PBEsol on HSE06 geometries gives the Y-Mg pair (Y(Al)–Mg(Al)) in sapphire (alumina) (charge +2, spin 3/2, about C1 symmetry, nucleus: Y with 8 O at 2.07 to 3.00 Å, part of the defect, 3.05 Å from the atom with the most spin) (remark: the isotropic part lacks core polarization) an isotropic HFCC of ⁸⁹Y of -5.53 MHz and a ⁸⁹Y uniaxial hyperfine constant (A∥ − a_iso)/2 of -1.62 MHz.